Computed values

| formula | system | theory | remark | site-to-site spread (1σ) in formation energy next to voids for charge state 0 [eV] |
|---|---|---|---|---|
| interstitial molecular O2 in amorphous In-Ga-Zn-O with In:Ga:Zn of 4:2:3 | Fermi level at the conduction band minimum, against O2 gas | HSE06 (relaxed in HSE06) | a learned potential made the glass; not checked against measurements, and a related check on crystals missed; without dispersion | 0.34 |